{"formula": "HfGeO4", "sg": "Cmmm", "case": "(100) surface, 13.1 Å film", "xc": "PBE", "CBM depth below vacuum [eV]": 6.57}
{"formula": "CaWO4", "sg": "I4_1/a, No. 88", "xc": "PBE", "ε(0)": 11.4, "measured": "static permittivity = 10 (ceramic, microwave frequency, sintered 1150 C)"}
{"formula": "ScInAlN3", "sg": "P3m1, No. 156", "case": "Zr_In, on 1 of 4 sublattice sites", "xc": "LDA", "remark": "doubtful", "theoretical largest Eg near the Fermi energy [eV]": 1.365}
{"formula": "Ni2MnFe", "sg": "P4/mmm, No. 123", "xc": "PBE", "unit-cell edge length a [Å]": 2.626, "c [Å]": 6.867, "density [g/cm3]": 8.000, "mean NN distance [Å]": 2.519, "shortest interatomic distance [Å]": 2.508}
{"formula": "Ti3CN2", "sg": "P-3m1, No. 164", "xc": "PET-OMAD-S (machine-learned potential)", "E_f [eV atom⁻¹]": -1.66}
{"formula": "Heusler NbRu2Al", "case": "(110) surface plane, d_slab = 8.7 Å", "xc": "rev-vdW-DF2", "density of states N(E) averaged over approximately EF ± 0.2 eV [states/eV per atom]": 0.586}
{"formula": "ordered Zr0.25Ti0.75Si2", "sg": "Amm2, No. 38", "case": "Ge_Si (next to 2 Si and 4 Ti), with 12.5% germanium", "xc": "r2SCAN", "unit-cell edge length a [Å]": 7.200, "lattice parameter b [Å]": 3.585, "c [Å]": 14.04, "average distance from the dopant site to its 6 nearest neighbors [Å]": 2.549, "relative change in volume per atom [%]": 1.695}
{"formula": "WTiO4", "sg": "Imm2", "case": "(100) surface, 8.0 Å film", "xc": "PBEsol", "surface energy γ [J/m^2]": 0.60}
{"formula": "ordered Hf0.75Ti0.25O2", "sg": "I-42m, No. 121", "case": "H_i^{×}, calculated in a cell of 24 atoms", "xc": "PBEsol", "net spin magnetization integrated over the cell [μ_B]": 1, "highest spin magnetic moment among all atomic sites [μ_B]": 0.541}
{"formula": "ordered Cd0.25Hg0.75Te", "sg": "P-43m, No. 215", "xc": "PBE+D3", "mixing energy relative to HgTe and CdTe in the F-43m structure [meV per atom]": 3.006}
{"formula": "alpha-cristobalite SiO2", "case": "(100) surface plane, d_slab = 7.5 Å", "xc": "HSE06", "CBM depth below vacuum [eV]": 1.94, "measured": "SiO2 (amorphous): electron affinity = 0.9 eV (300 K, approximate)"}
{"formula": "Ti2NbAl9", "sg": "P-1, No. 2", "xc": "vdW-DF2", "density of states N(E) averaged over approximately EF ± 0.4 eV [states/eV per atom]": 0.369}
{"formula": "Fe2CoPd", "sg": "P4/mmm", "xc": "PBE", "cell volume per atom [Å3/atom]": 12.7}
{"formula": "WHfMo2S5Se3", "sg": "Pm, No. 6", "xc": "r2SCAN", "remark": "doubtful: it includes the strain energy of another functional's geometry", "mixing energy relative to WMo3S5Se3 and WHf3S5Se3 in the Pm structure [meV per atom]": 37.67}
{"formula": "PtPdSi2", "sg": "Pmn2_1, No. 31", "case": "(100) surface plane, d_slab = 5.3 Å", "xc": "PBE", "work function φ [eV]": 4.56}
{"formula": "FeB-type HfSi", "sg": "Pnma", "xc": "PBEsol", "density of states N(E) averaged over approximately EF ± 0.2 eV [states/eV per atom]": 0.225}
{"formula": "InGaAsBi", "sg": "R3m, No. 160", "case": "(11-20) surface plane, d_slab = 6.6 Å", "xc": "PBEsol", "surface energy γ [J/m^2]": 0.48}
{"formula": "L10 NiFe", "sg": "P4/mmm, No. 123", "case": "(110) surface plane, d_slab = 7.1 Å", "xc": "PBE", "work function φ [eV]": 4.58}
{"formula": "Li2CdSnGe2", "sg": "R3m, No. 160", "case": "V_Cd^{×}, relative to the pure elements, supercell of 24 atoms", "xc": "SevenNet-l3i5 (machine-learned potential)", "defect formation enthalpy ΔHf [eV]": 0.89}
{"formula": "Hf2S3Se", "sg": "P3m1", "xc": "HSE06@PBE", "theoretical largest Eg near the Fermi energy [eV]": 1.347, "theoretical highest occupied to lowest unoccupied eigenvalue gap [eV]": 1.347}
{"formula": "SnSi5", "sg": "P3m1, No. 156", "case": "(11-20) surface plane, 4.0 Å slab, dangling bonds saturated with H", "xc": "PBE", "ionization potential [eV]": 5.10}
{"formula": "brookite TiO2", "sg": "Pbca", "case": "(010) surface, 4.6 Å film", "xc": "PBEsol", "surface energy γ [J/m^2]": 0.81, "measured": "TiO2 (brookite, Pbca): mean surface energy = 1 J/m² (calorimetry)"}
{"formula": "ZnSiN2", "sg": "P3m1, No. 156", "xc": "PBE", "theoretical energy gap [eV]": 0.77}
{"formula": "LaMn2Si2", "sg": "I4/mmm, No. 139", "case": "(101) surface plane, d_slab = 11.1 Å", "xc": "BLYP", "magnetic moment per atom [μ_B/atom]": 0.80}